Calculated properties

HSE06 run on V_O–2F complex near the a-SiO₂/a-InGaZnO₄ interface in model 2, within non-crystalline InGaZnO₄, 6.6 Å from interface no. 1 (remark: one site in one model; not checked against measurements) finished: F binding energy, positive when bound, referenced to 2 separate F_i 7.0 Å into a-InGaZnO₄, E_F at the CBM of a-InGaZnO₄ = 3.14 eV